Calculated properties

Compound	System	Theory	Remark	IR intensity per cell with the field normal to the surface [km/mol]
(101) facet of SiO2 (α-cristobalite) terminated by NH2 at an areal density of 4.9 nm⁻²	band of the Si-N stretch of NH2 bonded to Hf and Si (one mode per cell) at the reacting site after the step N-H* + Hf(NEtMe)4 → N-Hf(NEtMe)3* + HNEtMe, 1.6 nm² surface cell	rev-vdW-DF2	not checked against measurements; one of several forms of this termination; the product may have lower forms; less sure, as it couples to atoms that were held	71
Si (001) (2×1 phase, H-capped elsewhere)	band of the umbrella of GeH3 bonded to Ge (one mode per cell) at the reacting site after the step Ge2H6(g) → Ge2H5* + H* (at the two atoms of one dimer (bare Ge and bare Ge)), 2.4 nm² surface cell	GGA-PBEsol	not checked against measurements; the product may have lower forms	1.5